DFT results

LDA predicts that Ca$_2$Ni$_3$P$_4$ [P$\bar{4}$m2] has a volume per atom of 15 A^3/atom.